Calculated properties

Compound, Symmetry, System, Functional, Surface energy γ [J/m^2]
B2 TiZn (110), "Pm3̄m, no. 221", -, r²SCAN, 2.08
CsCl-type RhGa (100), -, -, r²SCAN, 1.52
δ-Pd₂Al₃ (101̄0), -, -, r²SCAN, 1.57
LuNi, Cmcm, "(111) surface, no spin", r²SCAN, 1.35
Ni1 Sc1 (110), "Pm3̄m, no. 221", spin polarization neglected, r²SCAN, 1.45
cubic lead(II) titanate (310), "Pm3̄m, no. 221", -, r²SCAN, 0.91
Ag3 Au2 Cd1 (0001), "P6̄2m, no. 189", -, r²SCAN, 0.88
Ni2 Sc1 Sn2 Zr1 (0001), "R3m, no. 160", spin polarization neglected, r²SCAN, 1.51